Calculated properties

manganese cobalt boride (MnCo₃B₂) (Fmm2), (110) face, 7.2 Å thin film by r2SCAN -> work function 4.35 eV
strontium ruthenium rhodium germanide (Sr₂RuRhGe₂) (P-4m2), neutral missing Ru atom (v_Ru), 24-atom supercell by r²SCAN+D3(BJ)-ATM -> density of states within about 0.4 eV of the Fermi level 0.531 states/eV per atom
Cd₃Se₅TeZn₃ (Cm), neutral Te-on-Se antisite (Te_Se) (site 2 of 5), 36-atom simulation cell, with respect to the elemental phases by PBEsol -> formation energy 0.64 eV
B₂CIr₂La (I4/mmm) by PBEsol -> volume 12.9 Å³/atom
LaPtAs (P63/mmc), neutral As vacancy, 36-atom cell, from the pure elements by r²SCAN+rVV10 -> formation energy 3.62 eV
Rh3Mg2Ga (P4/mmm) by HSE06 -> calculated band gap 0.00 eV
Pd₂AgSn₂ intermetallic (P-3m1) by r2SCAN -> lattice constant a 4.581 Å, lattice constant c 5.443 Å
MgO₆Sr₂Te (C2/m), Bi incorporated on the Sr sublattice (Bi_Sr), 1 out of 6 by r²SCAN+D3(BJ)+SOC (remark: doubtful: it includes the strain energy of another functional's geometry) -> substitution energy 7.44 eV